Calculated properties

[LC-ωPBE-D3(BJ)/SMD//B3LYP-D4] solution-phase oxidation by HO2⁻ of the Ga–As linkage in Ga(OH)2(H2O)–AsH2 (a cluster mimicking GaAs, with water as solvent), 3 extra explicit H2O, [etchant] = 1 M, multistep oxidation pathway (remark: this method missed its lab check; includes the metal's uptake of water; the metal may hold too few waters): Gibbs energy of the third intermediate relative to the separated reactants (with the bond whole and a new group other than water on the metal after the oxidant has split, 25 °C) = -278.1 kJ/mol, Gibbs energy of the fourth transition state relative to the separated reactants, Ga-As breaks and 2 H transfers, 25 °C = -268.7 kJ mol⁻¹
[ωB97M-V/C-PCM//B3LYP-D4] the aqueous cleavage of the Ge-Ge bond of Ge(OH)2F-GeH3 (a cluster model of germanium) by OH⁻, 3 further explicit waters, etchant at 1 mol/L, associative path (remark: this method missed its lab check): INT3 free energy at 25 °C referenced to infinitely separated reactants (after bond scission, with a new group on the reaction center) = 34.9 kJ mol⁻¹, Gibbs free energy change at 25 °C from the separated reactants to transition state 4 (H-transfer step) = 35.3 kJ mol⁻¹, Gibbs energy ΔG of the post-reactive complex relative to the reactants at infinite separation (25 °C) = -52.9 kJ mol⁻¹
[ωB97M-V/SMD//B3LYP-D4] the aqueous cleavage of the Si-N bond of Si(OH)F2-NHSiH3 (a cluster model of silicon nitride) by HF2⁻ with NH4⁺, 3 further explicit waters, etchant at 1 mol/L, its parts already together, associative path (remark: this method missed its lab check): G_rel of the 3rd intermediate (adduct, T = 25 °C, zero at isolated reactants) = -17.1 kJ mol⁻¹, free energy of the fourth transition state (Si–N bond breaking with hydrogen transfer) with respect to the isolated reactants at 25 °C = -1.0 kJ mol⁻¹, Gibbs energy ΔG of the post-reactive complex relative to the reactants at infinite separation (25 °C) = -45.3 kJ mol⁻¹
[PBE0-D3(BJ)/SMD//B3LYP-D4] NH3-facilitated water attack on cluster-modeled SiO2 (Si(OSiH3)3-OH) with Si-O bond rupture in an aqueous medium, plus 3 explicit H2O, etchant conc. 1 M, proceeding associatively (remark: this method missed its lab check; a structure keeps a stray imaginary mode): G_rel of the 3rd intermediate (adduct, T = 25 °C, zero at isolated reactants) = 51.8 kJ mol⁻¹